First-principles data

RbErMgBr6 in P312, no. 149 by r2SCAN+rVV10 => bulk modulus K 16 GPa
MoTc2Ga in Fm-3m, no. 225, spin-orbit: if heavy by linear response in r2SCAN => r2SCAN e-ph coupling parameter λ (incl. SOC correction, if any) 0.50
K2RuSn4 in I4/mcm, no. 140 by DFT (r2SCAN) (remark: the magnetic order is undecided) => net magnetic moment μ 0.06 Bohr magnetons per atom
LiCuMn5Te8 in P-42m, no. 111 by DFT (r2SCAN) => net magnetic moment μ 1.40 Bohr magnetons per atom
K4AuI3 in Cmmm, no. 65 by r2SCAN+rVV10 => ρ 3.69 g cm⁻³, decomposition energy (negative if stable) 41 meV atom⁻¹, cohesive energy 2.78 eV atom⁻¹
Na4Li8Sn3Sb in R3m, no. 160 by DFT (r2SCAN) => ρ 3.13 g cm⁻³, decomposition energy (negative if stable) 31 meV atom⁻¹, cohesive energy 2.25 eV atom⁻¹, total density of states (TDOS) at EF 0.15 per eV per atom
Hf2CdC in P6_3/mmc, no. 194 by DFT (r2SCAN) => net magnetic moment μ 0.00 Bohr magnetons per atom
ThOBr2 in R3m, no. 160, temperature: 300 by r2SCAN+rVV10 => lattice thermal conductivity along the most conductive direction at 300 K (dispersion-corrected r2SCAN) 6.8 W/mK, average lattice thermal conductivity κL at 300 K without isotope scattering (Boltzmann transport equation, r2SCAN) 5.08 W/mK, 4ph scattering rate Γ_4ph normalised by the total rate for heat-carrying modes at 300 K (BTE with r2SCAN force constants) 8.0 %, r2SCAN BTE mean free path Λ50 at 50% thermal conductivity accumulation at 300 K 39.4 nm, lattice thermal conductivity along the a axis at 300 K from the Boltzmann transport equation with r2SCAN 6.79 W/mK, b-axis lattice thermal conductivity at 300 K from the Boltzmann transport equation with r2SCAN 6.79 W/mK
Zn2TaN3 in Imm2, temperature: 300 by DFT (r2SCAN) => κL along c at 300 K (r2SCAN-BTE) 34.34 W/mK
VWO4 in Pnc2, no. 30 by r2SCAN+U => heat of formation -2.29 eV atom⁻¹
LuHfNb3W3O20 in Cmm2, no. 35 by r2SCAN+rVV10 => ρ 6.84 g cm⁻³, decomposition energy (negative if stable) 142 meV atom⁻¹, cohesive energy 6.81 eV atom⁻¹
ZnBe4Te5 in I-4m2, no. 119, temperature: 300 by Boltzmann equation in PET-MAD, on a structure that the potential relaxed and DFT didn't => average lattice thermal conductivity at 300 K from the Boltzmann transport equation with a machine-learned potential 28.30 W/mK, largest eigenvalue of the κl tensor at 300 K (MLIP + BTE) 33.36 W/mK, lattice contribution to the thermal conductivity at 300 K, minimized over direction (Boltzmann equation, ML interatomic potential) 18.18 W/mK, anisotropy factor κ_lat(max)/κ_lat(min) at T = 300 K from the BTE with MLIP force constants 1.84, isotropic average of κl at 300 K in the absence of isotopic disorder (MLFF-based Boltzmann transport calculation) 33.71 W/mK, avg. phonon linewidth/frequency (300 K, BTE, ML potential) 0.40 %
Tl2Si2O5 in Pbcn, no. 60 by hybrid DFT (HSE06) => net magnetic moment μ 0.00 Bohr magnetons per atom
Ni(BrO3)2 in P21, temperature: 300 by hybrid DFT (HSE06) => 4-phonon scattering normalised by total scattering for heat-transporting modes at 300 K (phonon Boltzmann equation, HSE06 hybrid DFT) 34.7 %, Λ50 at 300 K (phonon BTE, HSE06) 14.7 nm
Ba2Sc2O5 in P4/mmm, no. 123 by DD-RSH-CAM with spin-orbit coupling => calculated bandgap 4.15 eV
La2SnO in P4/nmm, no. 129 by r2SCAN+rVV10 => net magnetic moment μ 0.00 Bohr magnetons per atom
ScNb4C4N in I4/mmm, spin-orbit: if heavy by isotropic Eliashberg theory in r2SCAN => Tc (isotropic Migdal–Eliashberg) 14.1 K
Sr2HgAs2(001) in Cmc2_1, no. 36 by r2SCAN+rVV10 (remark: may be polar) => E_surf 0.83 J m⁻²
Pb4HfTi3O12 in I4mm by hybrid DFT (HSE06) => heat of formation -2.41 eV atom⁻¹
Ba3CaMg5Bi6 in Cm, no. 8 by hybrid DFT (HSE06) => calculated direct gap Eg^dir 0.40 eV
W4Re3CN2 in P-6m2 by DFT (r2SCAN) => net magnetic moment μ 0.00 Bohr magnetons per atom
Bi2MgTe4 in R-3m, no. 166 by hybrid DFT (HSE06) => calculated bandgap 1.03 eV
Sc2HfS5 in C2/m, no. 12, temperature: 300 by Boltzmann equation in PET-MAD, on a structure that the potential relaxed and DFT didn't => ratio of coherences' conductivity κC to total lattice thermal conductivity at 300 K (Boltzmann equation, machine-learned force field) 3.00 %, MLIP-BTE ratio of four-phonon to total scattering for heat-conducting modes at T = 300 K 7.0 %, phonon mean free path at which the normalized cumulative κL reaches 0.5 (BTE with an MLFF, T = 300 K) 51.8 nm, 300 K lattice thermal conductivity (LTC) along a from the Peierls–Boltzmann equation using a machine-learned potential 3.15 W/mK, lattice thermal conductivity κb at 300 K from BTE calculations with an ML potential 7.62 W/mK, MLIP-based BTE lattice thermal conductivity along c at 300 K 4.84 W/mK
HoCuO3 in Pnma, no. 62 by r2SCAN+U with independent particles and r2SCAN+U's gap => variation of the optical absorption onset with polarisation 0.49 eV, ε∞ (IPA) 9.72, α(589 nm) 32.54 per μm, photovoltaic efficiency limit for an absorber thickness of 30 nm 4.1 %